Computed values

crystal	symmetry	method	result
wurtzite Si0.5Ge0.5	-	r2SCAN meta-GGA	bulk modulus 86 GPa
Zr7C3N4	C2/m, monoclinic	GGA-PBE	volume 12.5 Å³ per atom